DFT results

SiSb2Te4 (space group R-3m), R-3m order with 20% unlike pairs
functional: SCAN+rVV10
remark: doubtful: it includes the strain energy of another functional's geometry
formation enthalpy: 0.03 eV per atom

Zr₄Ir₂Co (space group R-3m, #166), at p = 8 GPa
functional: DFT-PBEsol
D(E) averaged from about 0.2 eV below to about 0.2 eV above E_F: 0.753 states/eV per atom
near-E_F spin polarization: 17.32 %
largest single-site spin moment (m_max): 0.801 Bohr magnetons

BeZn₄Se₅ (space group I-4, #82)
functional: DFT-r2SCAN
V/N: 21.5 A^3/atom

Nb2WSi3C6 (space group P3m1), -1% uniaxial strain along [1-100]
functional: DFT-r2SCAN
unit-cell edge length a: 3.163 Å
unit cell dimension c: 16.43 Å
theoretical density: 6.096 g/cm³
avg. NN distance r_NN: 1.949 Å
shortest bond length from Si to its first coordination sphere: 1.902 Å
longest Si bond length in the first coordination shell: 1.928 Å

NbRu₅Al₄ (space group P4/mmm, #123), at p = 5 GPa
functional: LAK
D(E) averaged from about 0.2 eV below to about 0.2 eV above E_F: 0.550 states/eV per atom

Al7N2P2Sb3 (space group R3m)
functional: DFT-PBEsol
V/N: 20.6 A^3/atom

tin monosulfide (SnS) (space group P2₁/m, #11), (001) plane strained biaxially by +1%
functional: r2SCAN+rVV10
longest Sn bond length in the first coordination shell: 3.283 Å
(001) out-of-plane strain: -0.592 %

diphosphorus triselenide (P₂Se₃) (space group P-3m1, #164)
functional: DFT (LDA)
V/N: 20.0 A^3/atom